1. alpha-phase Al₂O₃ with a clean exposed (0001) plane, ordered monolayer of the phosphonic acid C12H24F3O3P (R-PO(OH)2 → RPO3H* + H*, R = 12,12,12-trifluorododecyl, H* on a surface anion), 3.41 molecules/nm², 2 per cell: rev-vdW-DF2 (remark: protons moved, so the layer isn't quite the equation's product; includes a rearrangement of the surface) number of gauche dihedrals in the tail chains 0 per cell, average number of bonds between adsorbate and surface, Nb 2 per molecule, avg. bond length, adsorbate O to substrate Al 1.81 angstrom
2. clean Cu(111), ordered monolayer of the thiol C11H22S (R-SH → RS* + ½ H2, R = undec-10-enyl), 3.64 molecules/nm², 1 per cell: rev-vdW-DF2 (remark: without the metal adatoms that real thiolates bind) number of gauche dihedrals in the tail chains 0 per cell, average number of bonds between adsorbate and surface, Nb 2 per molecule, avg. bond length, adsorbate S to substrate Cu 2.28 angstrom